First-principles data

PBEsol predicts that rhombohedral GaAlPSb [R3m, no. 160] has a cell volume per atom of 24.3 Å^3/atom. LDA+SOC predicts that In [Im-3m] has a density of states N(E) averaged over approximately E_F ± 0.2 eV of 0.483 states/eV per atom and an average v_F of 13.96 10⁵ m/s.